Simulation summary

## Mo-site-doped 2H-MoTe$_{2}$ (P63/mmc) with an atomic ratio Hf/(Mo + Hf) of 4.17% (5.4×10²⁰ cm⁻³), no SOC, bulk layered, periodic neutral dopants at the undoped r2SCAN+rVV10 lattice constants, mm2 site
TASK on r2SCAN+rVV10 geometries results
remark: not checked against measurements; another form is close in energy, and other methods may prefer it
share of the conduction band edge on Hf: 0.5 %
spin splitting of the conduction band edge (minority minus majority): 0.082 eV